Calculations on a Ga atom (bonded to 4 O; to 5 O without the defect; 2.21 Å from the defect) at an O vacancy (charge 0; the missing O was bonded to 2 Ga and 1 Zn; nearest metals In at 2.1 Å, Zn at 2.1 Å, Ga at 2.2 Å, Ga at 2.9 Å and In at 3.2 Å) in am-InGaZnO4 with HSE06 on r2SCAN geometries (remark: such values missed their lab check; a learned potential made the glass; the sign means little, as η is near 1) yield a quadrupole coupling C_Q of ⁷¹Ga of -9.7 MHz.